Computed values

We ran r²SCAN+rVV10 on rescaled rev-vdW-DF2 geometries on Zr in place of one Ti atom 0.8 Å below the Si/Ti-terminated TiSi(210) surface (axes b < c < a) (remark: the same calculation in rev-vdW-DF2 missed its lab check on pure metals) and found that its substitution energy of Zr for Ti relative to bulk Zr and bulk Ti is -0.20 eV and its energy change on moving the impurity to this site from an equivalent site 5.1 Å below the surface is -0.17 eV.
When Rh-doped Pt(111) (one substitutional Rh in the topmost layer) is calculated with rev-vdW-DF2 (remark: this method missed its lab check on pure metals), the substitution energy of Rh for Pt relative to bulk Rh and bulk Pt is 0.33 eV and the energy change on moving the impurity to this site from an equivalent site 4.6 Å below the surface is 0.38 eV.
We ran RPBE on rescaled rev-vdW-DF2 geometries on Mg-doped Ru(10-11) (one substitutional dopant, site 2.3 Å below the surface) (remark: the same calculation in rev-vdW-DF2 missed its lab check on pure metals) and found that its substitution energy of Mg for Ru relative to bulk Mg and bulk Ru is 0.70 eV and its energy change on moving the impurity to this site from an equivalent site 4.4 Å below the surface is 0.12 eV.
We ran BEEF-vdW on rescaled rev-vdW-DF2 geometries on Rh in place of one Ir atom 4.4 Å below the Al/Ir-terminated IrAl(110) surface (remark: the same calculation in rev-vdW-DF2 missed its lab check on pure metals) and found that its substitution energy of Rh for Ir relative to bulk Rh and bulk Ir is -0.24 eV.
When the Al/Ru-terminated RuAl(110) slab with Rh substituted for one of its top-layer Ru atoms is calculated with rev-vdW-DF2 (remark: this method missed its lab check on pure metals), the substitution energy of Rh for Ru relative to bulk Rh and bulk Ru is -1.13 eV and the energy change on moving the impurity to this site from an equivalent site 4.2 Å below the surface is -0.13 eV.
When H in place of one Ir atom 1.8 Å below the Ir(100) surface (H sits at the side of the vacancy, whose formation is included) is calculated with RPBE on rescaled rev-vdW-DF2 geometries (remark: the same calculation in rev-vdW-DF2 missed its lab check on pure metals; the real surface reconstructs, unlike this one; metastable, as the impurity lies lower away from the site), the E_sub(H_Ir), references ½ H₂ gas and solid Ir is 1.76 eV and the energy change on moving the impurity to this site from an equivalent site 3.8 Å below the surface is -0.21 eV.
When Nb_W in WSi₂(112) (tetragonal, Si-terminated, site depth 3.1 Å) is calculated with rev-vdW-DF2 (remark: this method missed its lab check on pure metals), the substitution energy of Nb for W relative to bulk Nb and bulk W is -0.37 eV and the energy change on moving the impurity to this site from an equivalent site 5.1 Å below the surface is -0.04 eV.
We ran r²SCAN+rVV10 on rescaled rev-vdW-DF2 geometries on Co-doped Cu(111) (one substitutional Co in the topmost layer) (remark: the same calculation in rev-vdW-DF2 missed its lab check on pure metals) and found that its substitutional formation energy referenced to ferromagnetic solid Co and to solid Cu is 0.84 eV.